{"formula": "CoCp2 adsorbed on GaN(0001), with OH on three in four of the top Ga atoms and H2O on the rest", "case": "molecular adsorbate, areal density 0.95 nm⁻²", "xc": "r2SCAN+rVV10", "remark": "not checked against measurements; the gap nearly closes, so it's sensitive to the cell and method; the slab has an unscreened polarization field; the surface is metastable, as it has a lower form", "adsorption energy (negative if bound) [eV]": -0.61}
{"formula": "the aqueous equilibrium [MoO2(C6H5O2)2] + H2O ⇌ [MoO2(C6H4O2)(C6H5O2)(H2O)]⁻ + H⁺", "case": "ligand, in any protonation state: catecholate", "xc": "PBE0-D3(BJ)/SMD//B3LYP-D4 with 12 explicit outer waters", "remark": "the same calculation in ωB97M-V/SMD missed its lab check; the method's mean absolute error on like measurements is 2.2 log units", "pKa at 25 °C": 2.7}
{"formula": "hydrogen-terminated germanium (110) with one Ge-H bond per top-layer atom", "case": "etch step (*Ge)(*GeH)GeF2 + F2(g) → (*GeH)GeF3 + *GeF (F2 breaking the Ge-Ge back bond; once the site has reacted with 1 HF), cell area 1.36 nm²", "xc": "r2SCAN+rVV10", "change in the cell's outward dipole (after the step, with any gaseous product gone, from the surface before the step) [e Å]": -0.49}
{"formula": "reaction Si3H8* → SiH3SiH2* + SiH3* on Si-terminated tetragonal MoSi2(112) precovered with 14.5 F per nm²", "case": "supercell area of 1.24 nm²", "xc": "harmonic transition-state theory on r2SCAN+rVV10//rev-vdW-DF2", "remark": "the same calculation in rev-vdW-DF2 missed its lab check on clean surfaces' barriers; the layer has a lower arrangement that the search missed; the surface itself rearranges; counts from the reactant's rearranged layer; may include a further rebuilding of the surface; no saddle, and the path may rise further", "log10 of the reaction probability per collision from the gas (300 °C, if the layer doesn't block it)": -22.0}
{"formula": "amorphous In-Ga-Zn oxide (In:Ga:Zn = 2:1:2)", "case": "O atom (bonded to 1 In, 1 Ga and 1 Zn; 3.19 Å from the defect) at an O vacancy holding two H (charge +2; as one H on metal and a hydroxyl; the missing O was bonded to 1 In, 1 Ga and 1 Zn; nearest metals Ga at 1.7 Å, In at 2.3 Å, Zn at 2.4 Å, In at 3.3 Å and Zn at 3.4 Å)", "xc": "DFT (r2SCAN)", "remark": "not checked against measurements; a learned potential made the glass; without the cell's charged background, about 0.2 eV higher per unit of positive charge; with the core hole its sign may differ", "initial-state O 1s binding-energy shift (relative to its element's mean in the defect-free film) [eV]": 0.00, "initial-state O 1s binding-energy shift (relative to the same atom without the defect) [eV]": 0.14}
{"formula": "Cu diffusion in bulk Ru", "xc": "RPBE+D4", "remark": "the same calculation in r2SCAN missed its lab check", "migration barrier of the pair of substitutional Cu and a vacancy on Ru sites [eV]": 2.09}
{"formula": "gas-phase dissociative ionization e⁻ + YCl3(thf) → YCl2(thf) + Cl⁺ + 2 e⁻", "case": "thf: tetrahydrofuran", "xc": "r2SCAN-D4//ωB97X-D3(BJ)", "remark": "not checked against measurements", "thermochemical threshold energy at 0 K [eV]": 18.66}
{"formula": "gaseous Zn(OSiH3)", "case": "name: (siloxo)zinc", "xc": "binary-encounter-Bethe (BEB) theory on G0W0 levels//ωB97X-D3(BJ)", "remark": "not checked against measurements", "electron energy at the peak of the ionization cross section [eV]": 80}
{"formula": "monoclinic HfO2", "case": "silicon at the hafnium position paired with lithium at an interstitial site, charge -1, atom: Si with 3 O at 1.71 to 1.77 Å and 1 Li at 2.21 Å, part of the defect", "xc": "DFT (r2SCAN)", "Bader charge of Si (ground state) [e]": 1.80}
{"formula": "1T-HfS2-monolayer-supported Mg6 cluster", "case": "non-reacted adsorption configuration", "xc": "HSE06+D3(BJ)//r2SCAN+rVV10", "remark": "the same calculation in r2SCAN+rVV10 missed its lab check; the flat form isn't level", "energy of the heaped or upright form less the flat-lying form [eV]": -0.55}
{"formula": "amorphous TiO2", "case": "reaction Ti-O + CH3OH → Ti-OCH3 + H-O of one molecule with one Ti-O bond, at one 1.93 Å bond picked for a low product, with the attacked Ti bonded to 5 O, and the leaving O to 2 Ti at an angle of 155° to the bond", "xc": "PBE0-D3(BJ) on r2SCAN+rVV10 geometries", "remark": "a learned potential made the glass; the attacked bond doesn't fully break", "calculated gap of the cell at Γ (at the transition state) [eV]": 4.82, "calculated gap of the cell at Γ (in the product) [eV]": 4.49}
{"formula": "the reaction Si2Cl6* → 2 SiCl3* on Si-terminated TaSi2(10-12) precovered with 6.5 Br per nm²", "case": "1.53 nm² cell", "xc": "RPBE//rev-vdW-DF2", "remark": "the surface itself rearranges; the layer rearranges into a higher form than its reference, and a lower one may exist; further bonds break past the saddle; the reactant is unbound in this method, so this means little", "activation barrier from the adsorbed reactant [eV]": 4.66}
{"formula": "cubic Sc2O3", "case": "oxygen monovacancy paired with hydrogen at an interstitial site, charge -1, C1 symmetry, local vibrational mode: the highest of 3", "xc": "DFT (r2SCAN)", "isotope shift of the harmonic wavenumber (D in place of the defect's H) [cm-1]": -436.8, "harmonic H/D wavenumber ratio (D in place of the defect's H)": 1.404}
{"formula": "an adlayer of NH2 on Al/Ru-terminated RuAl(110)", "case": "1.01 nm² cell", "xc": "RPBE//rev-vdW-DF2", "remark": "not checked against measurements", "mean formation energy per adsorbate (1.0 per nm², against NH3(g) and H2(g)) [eV]": -0.15, "mean formation energy per adsorbate (3.9 per nm², against NH3(g) and H2(g)) [eV]": -0.02, "mean formation energy per adsorbate (5.9 per nm², against NH3(g) and H2(g)) [eV]": 0.02, "mean formation energy per adsorbate (7.9 per nm², against NH3(g) and H2(g)) [eV]": 0.08, "mean formation energy per adsorbate (9.9 per nm², against NH3(g) and H2(g)) [eV]": 0.19, "mean formation energy per adsorbate (11.8 per nm², against NH3(g) and H2(g)) [eV]": 0.27}
{"formula": "Ga vacancy near the interface between Al2SiO5 and GaN(0001)", "case": "1.5 Å into the GaN from interface 2 (N-face (000-1) GaN against Al2SiO5), site bonded to 4 N", "xc": "hybrid DFT (HSE06)", "remark": "one site in one model; the defect moves or rebonds away from this site; this method missed its lab check", "transition level above valence band of amorphous Al2SiO5 (+1/-1) [eV]": 2.81, "transition level below conduction band of amorphous Al2SiO5 (+1/-1) [eV]": 2.90}
{"formula": "amorphous In-Ga-Zn oxide (In:Ga:Zn = 3:2:1)", "case": "O atom (bonded to 2 In and 2 Zn; 3.01 Å from the defect) at interstitial H (charge -1; as a hydroxyl; nearest metals Ga at 2.5 Å, In at 2.6 Å, Zn at 2.6 Å, Zn at 3.0 Å and In at 3.1 Å)", "xc": "DFT (r2SCAN)", "remark": "such values missed their lab check; a learned potential made the glass; it may ionize in a larger cell; metals trap two of the electrons, and in HSE06 such forms are almost never as stable as charge +1; includes a lasting rearrangement of the glass; the sign means little, as η is near 1", "quadrupole coupling C_Q of ¹⁷O [MHz]": -2.40, "field-gradient asymmetry η": 0.94}
{"formula": "neighbouring Nb_Mo + P_S defect pair in a free-standing 2H-MoS2 monolayer", "xc": "rev-vdW-DF2", "remark": "such values missed their lab check", "transition level above valence band (0/-1) [eV]": 0.60, "transition level below conduction band (0/-1) [eV]": 1.13, "transition level relative to the vacuum level (0/-1) [eV]": -5.56, "transition level above valence band (-1/-2) [eV]": 1.63, "transition level below conduction band (-1/-2) [eV]": 0.10, "transition level relative to the vacuum level (-1/-2) [eV]": -4.53}
{"formula": "bond-breaking step that turns adsorbed CH3CHC into adsorbed CH2CHC plus hydrogen adatom on Si/Ti-terminated Ti5Si3(0001)", "xc": "optB88-vdW//rev-vdW-DF2", "remark": "the same calculation in rev-vdW-DF2 missed its lab check; the program warned about an electronic state; the barrier may be too low, as DFT didn't follow the whole path", "activation barrier from the adsorbed reactant [eV]": 0.67}
{"formula": "Hf-O bond breaking by HF2⁻(aq) in HfO2 modeled as a Hf(OH)3-OHf(OH)3 cluster", "case": "3 additional explicit water molecules, 1 M etchant, pathway in which the metal first binds the incoming group", "xc": "LC-ωPBE-D3(BJ)/SMD//B3LYP-D4", "remark": "this method missed its lab check; includes the metal's uptake of water; the metal may hold too few waters; forms with a further bridge, which can be much lower, were left out", "Gibbs energy of the reactant complex relative to the separated reactants (25 °C) [kJ/mol]": -84.1, "Gibbs energy of the first transition state relative to the separated reactants (Hf-F forms and H transfer, 25 °C) [kJ/mol]": -70.5, "Gibbs energy of the first intermediate relative to the separated reactants (with the bond whole and a new group other than water on the metal, 25 °C) [kJ/mol]": -141.4, "Gibbs energy of the second transition state relative to the separated reactants (Hf-F forms, 25 °C) [kJ/mol]": -103.6, "Gibbs energy of the second intermediate relative to the separated reactants (with the bond whole and a new group other than water on the metal, 25 °C) [kJ/mol]": -179.2, "Gibbs energy of the third transition state relative to the separated reactants (Hf-O breaks, 25 °C) [kJ/mol]": -116.5}
{"formula": "the reaction Si3H8* → SiH3SiH2* + SiH3* on Si-terminated C54-TiSi2(111) precovered with 3.9 (Cp) per nm²", "case": "1.82 nm² cell", "xc": "harmonic transition-state theory on RPBE//rev-vdW-DF2", "remark": "the layer has a lower arrangement that the search missed; the saddle has no imaginary mode on a rigid slab; the layer rearranges into a higher form than its reference, and a lower one may exist; DFT didn't follow the whole path", "log10 of the reaction probability per collision from the gas (300 °C, if the layer doesn't block it)": -41.3}
{"formula": "hydroxylated α-cristobalite SiO2(101) (single silanols, 4.9 OH/nm²)", "case": "N atom (in C6H17HfN2; bonded to 2 C and Hf; one of 2 alike) of the adsorbed product of the step O-Hf(NEtMe)3* + H2 → O-HfH(NEtMe)2* + HNEtMe (earlier: Hf(NEtMe)4 binds at O-H and loses NEtMe as HNEtMe), 0.61 nm⁻² coverage", "xc": "r2SCAN ΔSCF on r2SCAN+rVV10 geometries", "remark": "not checked against measurements; the product may have lower forms", "core-level N 1s binding-energy shift (relative to N bonded to 2 C and Hf in gaseous Hf(NEtMe)4) [eV]": 0.07}
{"formula": "Ga-on-Si substitution near the Si3N4/polar GaN interfaces", "case": "0.8 Å into the amorphous Si3N4 from interface 2, the N face, (000-1), of GaN against Si3N4, at a site bonded to 4 N", "xc": "DFT (r2SCAN)", "remark": "one site in one model; shallow levels aren't counted", "stable charge across the gap of GaN [e]": -1}
{"formula": "InGaZnO4", "sg": "P2/m", "case": "lithium at the zinc position paired with nitrogen at the oxygen position, cation-ordered model, O sublattice site surrounded by 2 Ga + 2 Zn at 2.03 Å on average, spin moment 1 μB at charge +3 and 2 μB at charge +2, higher-energy local minimum at charge +3", "xc": "HSE06 + one-dimensional multiphonon theory", "remark": "it has rearranged away from the named sites; one charge is never the lowest (negative U); one charge would lose its carrier to a band; from an extrapolated curve; other routes probably dominate; such values missed their lab check badly, and real capture can be far faster", "direct multiphonon capture cross-section at 300 K (electron capture at charge +3) [cm²]": 6.6e-20, "direct multiphonon capture cross-section at 150 K (electron capture at charge +3) [cm²]": 3.8e-21, "direct multiphonon capture cross-section at 450 K (electron capture at charge +3) [cm²]": 5.5e-19, "direct multiphonon capture coefficient at 300 K (electron capture at charge +3) [cm³/s]": 1.5e-12, "activation energy of the capture cross-section near 300 K (electron capture at charge +3) [eV]": 0.13}
{"formula": "surface reaction Mo(PF3)4_ads → Mo(PF3)3_ads + PF3_ads on Mo5Si3(110), Si termination", "xc": "harmonic transition-state theory on rev-vdW-DF2", "remark": "this method missed its lab check on barriers; no saddle was found on the path", "log10 of the forward rate constant in s⁻¹ (200 °C)": 4.0, "log10 of the forward rate constant in s⁻¹ (300 °C)": 5.5, "log10 of the forward rate constant in s⁻¹ (400 °C)": 6.6, "log10 of the backward rate constant in s⁻¹ (300 °C, per site at unit coverages)": -3.6}
{"formula": "tetragonal rutile SnO2", "case": "rhenium at the tin position, charge +2, spin 1/2, about D2h symmetry, nucleus: Re with 6 O at 1.89 to 1.94 Å, part of the defect and with the most spin", "xc": "DD-PBE0 on HSE06 geometries", "remark": "transition-metal guests' couplings missed their lab check; the orbital term is left out, and may be large", "axial ¹⁸⁷Re hyperfine coupling b (A∥ = a + 2b) [MHz]": -240}
{"formula": "gaseous InCpMe2", "case": "name: (cyclopentadienyl)dimethylindium", "xc": "binary-encounter-Bethe (BEB) theory on G0W0 levels//ωB97X-D3(BJ)", "remark": "not checked against measurements", "electron-impact ionization rate coefficient (Maxwellian electrons, kT = 2 eV) [m³/s]": 1.1e-15, "electron-impact ionization rate coefficient (Maxwellian electrons, kT = 3 eV) [m³/s]": 7.1e-15, "electron-impact ionization rate coefficient (Maxwellian electrons, kT = 5 eV) [m³/s]": 3.9e-14, "electron-impact ionization rate coefficient (Maxwellian electrons, kT = 10 eV) [m³/s]": 1.8e-13}
{"formula": "rock-salt PbSe", "case": "zirconium at the lead position", "xc": "r2SCAN+rVV10", "Bader charge of the Zr atom (defect charge +2) [e]": 2.04}
{"formula": "clean palladium (111) surface", "case": "reaction H2O → OH* + H* (dissociative adsorption), 1.05 nm² supercell", "xc": "RPBE//r2SCAN+rVV10", "remark": "not checked against measurements; its electronic state is in doubt", "adsorption energy before reaction (negative if bound) [eV]": 0.01, "reaction energy (from the separated reactants to the product) [eV]": 0.64, "reaction energy (from the separated reactants to the product, at the best site found) [eV]": 0.70}
{"formula": "the gas-phase dissociation La(NMe2)2(OH) → La(NMe2)2 + OH", "xc": "PBE0-D3(BJ)//ωB97X-D3(BJ)", "remark": "not checked against measurements", "bond dissociation energy at 0 K [eV]": 4.99}
{"formula": "amorphous Ga-Zn oxide (Ga:Zn = 2:1)", "case": "O atom (bonded to 3 Ga and 1 Zn; to 2 Ga and 1 Zn without the defect; 3.07 Å from the defect) at an O vacancy holding one H (charge +1; as H on metal; the missing O was bonded to 2 Ga and 1 Zn; nearest metals Ga at 1.7 Å, Zn at 1.8 Å, Ga at 3.0 Å, Zn at 3.3 Å and Ga at 3.5 Å)", "xc": "HSE06 on r2SCAN geometries", "remark": "such values missed their lab check; a learned potential made the glass", "quadrupole coupling C_Q of ¹⁷O [MHz]": 2.50}
{"formula": "amorphous In-Ga-Zn-O (In:Ga:Zn = 1:3:2)", "case": "O atom (bonded to 2 In and 1 Ga; 2.75 Å from the defect) at an O vacancy (charge 0; the missing O was bonded to 1 In and 2 Ga; nearest metals Ga at 1.8 Å, In at 1.8 Å, Ga at 2.8 Å, Ga at 3.3 Å and Zn at 3.3 Å)", "xc": "HSE06 on r2SCAN geometries", "remark": "such values missed their lab check; a learned potential made the glass", "quadrupole coupling C_Q of ¹⁷O [MHz]": 5.96}
{"formula": "HfB2", "sg": "P6/mmm", "case": "potassium diffusion via vacancies, substitutional on the Hf site, paired with V_Hf", "xc": "RPBE on r2SCAN geometries", "remark": "the same calculation in r2SCAN missed its lab check; may not be converged with the cell's size", "activation energy of diffusion at a fixed vacancy concentration [eV]": 5.74}